Simulation summary

compound & case & theory & remark & result \\
\hline
clean Cu(111) surface & bis(cyclopentadienyl)nickel adsorbed, in-plane cell area 0.88 nm² & r2SCAN+rVV10 & - & d_min(C_molecule–Cu_surface) 2.69 angstrom; net Bader charge of the adsorbed molecule 0.09 e \\
amorphous SiO2 surface with an OH density of 4.1 nm⁻² & reaction O-[C10H23Si]* + MoO2Cl2 → O-MoOCl2(O[C10H23Si])* at a full inhibitor layer of (dimethylamino)dimethyl(octyl)silane (bound by SiMe2(nOct)(NMe2) + H* → SiC10H23* + C2H7N; 2.8 per nm²), lateral cell area 1.45 nm², under 10 Pa of gas & transition-state theory on rev-vdW-DF2//r2SCAN+rVV10 & not checked against measurements; an unconfirmed saddle; one patch of a glass that a learned potential made; the slab has a lower form; with estimated vibrations & log10 k_fwd (k_fwd in s⁻¹, adsorbed reactant) at 400 °C -3.9 \\
clean Ru(0001) surface & reaction Ru(acac)3 → Ru(acac)2* + acac* (Ru(acac)3 = tris(acetylacetonato)ruthenium) at a full inhibitor layer of butanethiol (bound by BuSH → C4H9S* + ½ H2; 5.7 per nm²), less one molecule per cell,, in-plane cell area 1.57 nm² & optB88-vdW//r2SCAN+rVV10 & not checked against measurements; a structure isn't fully relaxed; a surface atom is drawn up, over an unknown barrier; from a constrained structure, not a true saddle & ETS − E(separated reactants) 4.94 eV; activation barrier from the adsorbed state 6.28 eV; ΔETS, inhibited minus uninhibited surface, each at its best site 7.85 eV \\
amorphous HfO2 surface with an OH density of 6.7 nm⁻² & tetrakis(dimethylamido)hafnium adsorbed on a full inhibitor layer of (3-aminopropyl)triethoxysilane (bound by APTES + H* → SiC7H18NO2* + C2H6O; 1.7 per nm²), in-plane cell area 1.19 nm² & transition-state theory on optB88-vdW//r2SCAN+rVV10 & not checked against measurements; one patch of a glass that a learned potential made; with estimated vibrations & Ea(molecular desorption, 250 °C) in the Arrhenius rate law 1.08 eV; log10 of the molecular desorption rate constant in s⁻¹ at 150 °C 6.2; log10 of the molecular desorption rate constant in s⁻¹ at 250 °C 8.7; log10 of the molecular desorption rate constant in s⁻¹ at 350 °C 10.3 \\
clean W(110) surface & HfCl4 adsorbed on a full inhibitor layer of phenol (bound by phenol → C6H5O* + ½ H2; 2.7 per nm²), lateral cell area 1.48 nm², under 10 Pa of gas & transition-state theory on optB88-vdW//r2SCAN+rVV10 & not checked against measurements; with estimated vibrations & base-10 logarithm of the equilibrium fractional coverage of the intact adsorbate at 250 °C, without reactions -5.9 \\
clean TiN (100) facet & reaction [C6H5N]H* + InCp → [C6H5N]In* + CpH (InCp = (cyclopentadienyl)indium) at a full inhibitor layer of aniline (bound by aniline → C6H6N* + ½ H2; 4.5 per nm²), less one molecule per cell,, lateral cell area 1.78 nm², under 10 Pa of gas & transition-state theory on optB88-vdW//r2SCAN+rVV10 & not checked against measurements; its electronic state is in doubt; with estimated vibrations & log10 of the site-normalized net reaction rate in s⁻¹ at 150 °C, with competing channels neglected -10.0; log10 of the site-normalized net reaction rate in s⁻¹ at 250 °C, with competing channels neglected -8.1; log10 of the site-normalized net reaction rate in s⁻¹ at 350 °C, with competing channels neglected -6.7 \\
β-Si3N4(0001) with 6.0 OH and 6.0 NH per nm², carrying the product of Mo(cht)(CO)3 → Mo(cht)(CO)2* + CO & H2 adsorbed, 1.50 nm² cell, gas at 10 Pa & transition-state theory on HSE06-D3(BJ)//r2SCAN+rVV10 & not checked against measurements; the precursor's own reaction is doubtful; the slab has a lower form & base-10 logarithm of the equilibrium fractional coverage of the intact adsorbate at 250 °C, without reactions -7.5 \\